Calculated properties

Crystal	Space group	Functional	Remark	Result
Cs3InBr4	I4/mmm	PET-OMAD-S (machine-learned potential)	-	elastic tensor component C44 2.92 GPa; frequency of the highest optical mode at Γ in the computed cell 90.76 cm-1; isotropic Poisson ratio (VRH) 0.333; isotropic aggregate V_P 2.360 km s⁻¹; S-wave velocity of the polycrystalline material 1.182 km s⁻¹; Debye characteristic temperature from elastic data 112.4 K
ordered AlAs0.5Sb0.5	P3m1	PET-OMat-S+D3(BJ) (machine-learned potential)	-	elastic tensor component C44 26.25 GPa; isotropic Poisson ratio (VRH) 0.283; theoretical Vickers hardness (H_v, empirical model) 4.716 GPa; isotropic aggregate V_P 5.067 km s⁻¹; S-wave velocity of the polycrystalline material 2.787 km s⁻¹; Debye characteristic temperature from elastic data 312.7 K
Sr2LaFeO6	Fm-3m	DFT-r2SCAN	not the ground state; doubtful: two programs disagree under PBEsol	elastic tensor component C44 -6.66 GPa
cesium scandium manganese bromide CsScMnBr6	P312	MACE-MPA-0 (machine-learned potential)	-	elastic tensor component C44 4.99 GPa; isotropic Poisson ratio (VRH) 0.329
Ru5Co3Ge2Si6	P4mm	MACE-MPA-0 (machine-learned potential)	-	elastic tensor component C44 68.36 GPa; isotropic Poisson ratio (VRH) 0.357
Y2VAsO8	I-4m2	DFT-PBEsol	-	elastic tensor component C44 53.84 GPa; isotropic Poisson ratio (VRH) 0.326; isotropic aggregate V_P 6.768 km s⁻¹; S-wave velocity of the polycrystalline material 3.442 km s⁻¹; Debye characteristic temperature from elastic data 487.4 K
LaFAt2	R3m	PET-MAD-S 1.6+D3(BJ) (machine-learned potential)	-	elastic tensor component C44 9.31 GPa; isotropic Poisson ratio (VRH) 0.269
Ta-Pd compound Ta2Pd	P4/nmm	EAM (force field)	-	elastic tensor component C44 82.32 GPa; isotropic Poisson ratio (VRH) 0.360; isotropic aggregate V_P 4.085 km s⁻¹; S-wave velocity of the polycrystalline material 1.910 km s⁻¹; Debye characteristic temperature from elastic data 246.9 K
chalcopyrite magnesium silicon arsenide	-	PET-OMAD-S (machine-learned potential)	-	elastic tensor component C44 37.77 GPa; isotropic Poisson ratio (VRH) 0.327; isotropic aggregate V_P 5.034 km s⁻¹; S-wave velocity of the polycrystalline material 2.554 km s⁻¹; Debye characteristic temperature from elastic data 298.0 K
Mg-Pd-Sn compound Mg2Pd3Sn	C2/m	PET-OMAD-S (machine-learned potential)	-	elastic tensor component C44 30.41 GPa; isotropic Poisson ratio (VRH) 0.353; isotropic aggregate V_P 4.363 km s⁻¹; S-wave velocity of the polycrystalline material 2.077 km s⁻¹; Debye characteristic temperature from elastic data 275.4 K
lanthanum gold silicide LaAuSi	P-6m2	PET-OMat-S (machine-learned potential)	-	elastic tensor component C44 36.36 GPa; isotropic Poisson ratio (VRH) 0.302; isotropic aggregate V_P 3.968 km s⁻¹; S-wave velocity of the polycrystalline material 2.112 km s⁻¹; Debye characteristic temperature from elastic data 245.3 K
ordered Hf0.25Zr0.125Ti0.625N	R3m	PET-OMAD-S (machine-learned potential)	-	elastic tensor component C44 188.2 GPa; isotropic Poisson ratio (VRH) 0.254
Ti4C3S	P63/mmc	SevenNet-l3i5 (machine-learned potential)	-	elastic tensor component C44 137.8 GPa; isotropic Poisson ratio (VRH) 0.245
lead metastannate	R3c	DFT-PBEsol	-	elastic tensor component C44 63.60 GPa; isotropic Poisson ratio (VRH) 0.294; isotropic aggregate V_P 4.849 km s⁻¹; S-wave velocity of the polycrystalline material 2.619 km s⁻¹; Debye characteristic temperature from elastic data 364.1 K
silver lanthanum tungstate	I-4	PET-OMat-S (machine-learned potential)	-	elastic tensor component C44 10.71 GPa; frequency of the highest optical mode at Γ in the computed cell 853.7 cm-1; isotropic Poisson ratio (VRH) 0.393; isotropic aggregate V_P 3.591 km s⁻¹; S-wave velocity of the polycrystalline material 1.508 km s⁻¹; Debye characteristic temperature from elastic data 207.6 K
HfCo4As2	P42/mnm	PET-OMat-S (machine-learned potential)	-	elastic tensor component C44 86.66 GPa; isotropic Poisson ratio (VRH) 0.314; isotropic aggregate V_P 5.196 km s⁻¹; S-wave velocity of the polycrystalline material 2.704 km s⁻¹; Debye characteristic temperature from elastic data 382.2 K